Calculated properties

With r²SCAN+rVV10, we obtain for Cs3PmDy2Te6 in C2/m a splitting of the top two valence bands of 0.00 eV. With r2SCAN meta-GGA, we obtain for K2MgPd2O6 in C2/m a splitting of the top two valence bands of 0.15 eV.